Simulation summary

a Ga dangling bond (backed by three N) with added SH near the interface of SiO2 on the polar faces of Al0.25Ga0.75N, 0.6 Å into the Al0.25Ga0.75N from interface 1, the metal face, (0001), of Al0.25Ga0.75N against SiO2; r²SCAN (remark: one site in one model; the site was built around H, so may be tight; a lower structure may be missing; the passivant also bonds to other atoms; the passivant doesn't stay bonded at the defect; the defect moves or rebonds away from this site; its depth differs with its charge; not checked against measurements); BE relative to a free SH radical (positive = bound), charge state +1 initial and final: 1.11 eV
Ga dangling bond (backed by three N) with added SH near the interface of Al2O3 on Al0.25Ga0.75N(0001), 0.8 Å from the Al2O3/Ga-face Al0.25Ga0.75N(0001) interface (interface 1), on the Al0.25Ga0.75N side; HISS (remark: one site in one model; the site was built around H, so may be tight; a lower structure may be missing; its depth differs with its charge; not checked against measurements); BE relative to a free SH radical (positive = bound), charge state 0 initial and final: 1.81 eV; SH binding energy vs. the free radical, positive when bound, EF at Al0.25Ga0.75N mid-gap: 0.63 eV; E_bind (> 0 for bound) with respect to free SH•, EF at CBM(Al0.25Ga0.75N): 1.20 eV